At the HSE level, V_Si near the SiO2/Si(001) interface, model 3 (0.6 Å into the Si from interface 2, at a site bonded to 2 O + 2 Si) (remark: one site in one model; a metastable level; includes a wider rearrangement of the stack; not converged with the cell's size; this method missed its lab check) shows a trap energy ET − EV for the -1/-2 transition, referenced to the Si valence band of 1.05 eV, an E_CBM(Si) − ε(-1/-2) of 0.07 eV, a (-1/-2) charge transition level above the VBM of amorphous SiO2 of 5.20 eV and a conduction band minimum of amorphous SiO2 minus the (-1/-2) charge transition level of 2.27 eV.